Computed values

crystal, system, functional, remark, binding energy (positive if bound) relative to a free H atom and a free OH radical (charge 0 before and after) [eV], binding energy (positive if bound) relative to a free H atom and a free OH radical (Fermi level at the CBM of amorphous InGaZnO4) [eV]
O vacancy with added H and OH near the interface of amorphous SiO2 on amorphous InGaZnO4 (model 2), 1.7 Å into the amorphous SiO2 from interface 1, DFT-r2SCAN, one site in one model; a lower structure may be missing; not checked against measurements, 8.22, 8.22